{"formula": "the reaction CH3CH(CH3)OH* → CH3CH(CH3)O* + H* on Rh(111) precovered with 1.3 hfac per nm²", "case": "1.57 nm² cell, hfac: hexafluoroacetylacetonate", "xc": "optB88-vdW//rev-vdW-DF2", "remark": "the same calculation in rev-vdW-DF2 missed its lab check on clean surfaces' barriers; the barrier may be too high, as the path starts above the reactants' lowest state; any barrier to entering the layer is left out", "transition-state energy referenced to the vapour-phase reactant [eV]": -0.26}
{"formula": "reaction Ru(hfac)2(CO)2* → Ru(hfac)2(CO)* + CO* on Ru(0001) precovered with 0.6 hfac per nm²", "case": "1.59 nm² cell, hfac: hexafluoroacetylacetonate", "xc": "r²SCAN+rVV10//rev-vdW-DF2", "remark": "the same calculation in rev-vdW-DF2 missed its lab check on clean surfaces' barriers; any barrier to entering the layer is left out", "transition-state energy referenced to the vapour-phase reactant [eV]": -4.02}
{"formula": "the reaction Ir(MeCp)(cod)* → Ir(MeCp)* + cod* on Ir(211) precovered with 5.5 H per nm²", "case": "1.82 nm² cell, cod: 1,5-cyclooctadiene", "xc": "r²SCAN+rVV10//rev-vdW-DF2", "remark": "the same calculation in rev-vdW-DF2 missed its lab check on clean surfaces' barriers; the barrier may be far too high, as the path may not begin at the reactant's lowest pose; a lower path may have been missed; any barrier to entering the layer is left out", "transition-state energy referenced to the vapour-phase reactant [eV]": -2.94}
{"formula": "the reaction HI* → H* + I* on Mo(110) precovered with 10.7 F per nm²", "case": "1.12 nm² cell", "xc": "optB88-vdW//rev-vdW-DF2", "remark": "the same calculation in rev-vdW-DF2 missed its lab check on clean surfaces' barriers; the layer has a lower arrangement that the search missed; the layer rearranges into a higher form than its reference, and a lower one may exist; any barrier to entering the layer is left out; the saddle is mainly another motion than the bond's breaking; the top lies below the separated reactants or products", "transition-state energy referenced to the vapour-phase reactant [eV]": -0.64}